crystal & space group & system & theory & remark & result \\
\hline
WS2: monolayer WS2 with 4 O added and 1 S removed, structure 36c43d & - & - & r2SCAN meta-GGA & - & energy from the start -0.72 eV \\
LiTlSO$_{4}$ & P6$_{3}$, #173 & - & r2SCAN+rVV10 & - & density 4.97 g/cm³; energy above competing phases 0 meV/atom; cohesive energy 4.38 eV/atom \\
yttrium fluoride & P6$_{3}$/m, #176 & - & r2SCAN meta-GGA & - & calculated band gap 8.92 eV \\
SnO:Li (N_Li = 10^19.6 cm⁻³, T$_{growth}$ = 680 °C, anion share = 1) & - & - & r2SCAN & in holes, at the solubility limit & log10 of the doping limit per cm³ 20.20 \\
La$_{5}$Tl$_{2}$ & I4/mmm, #139 & - & GGA-PBE & - & density 7.73 g/cm³; energy above competing phases 24 meV/atom; cohesive energy 3.85 eV/atom; states at Fermi level 1.28 per eV per atom \\
vacancy-ordered double perovskite cesium hexabromostannate & - & gap: HSE06, wavelength: 589, thickness: 500 & r2SCAN+rVV10 with independent particles and HSE06's gap, where absorption reaches 1 per μm & - & photon energy at which absorption reaches 1 per μm 2.77 eV \\
Si2(CN2)N2 & Aea2 & compare: mixture & BEEF-vdW against the same mixture & - & energy in BEEF-vdW above the mixture of its competing phases 101 meV per atom \\
Ti$_{8}$C$_{5}$ & R$\bar{3}$m, #166 & - & r2SCAN meta-GGA & - & density 4.58 g/cm³; energy above competing phases 21 meV/atom; cohesive energy 6.66 eV/atom; states at Fermi level 0.34 per eV per atom \\
Eu$_{2}$YO$_{4}$Br & R$\bar{3}$m, #166 & - & r2SCAN meta-GGA & the magnetic order is undecided & net magnetic moment 1.50 μB per atom \\
Na$_{2}$SnTeO$_{6}$ & P$\bar{3}$1c, #163 & - & r2SCAN meta-GGA & - & density 4.88 g/cm³; energy above competing phases 33 meV/atom; cohesive energy 4.12 eV/atom \\
CsRu$_{2}$P$_{2}$ & I4/mmm, #139 & (001) slab & GGA-PBE & - & work function 1.00 eV \\
NaScBr$_{3}$F & Cmmm, #65 & - & r2SCAN+rVV10 & - & net magnetic moment 0.00 μB per atom \\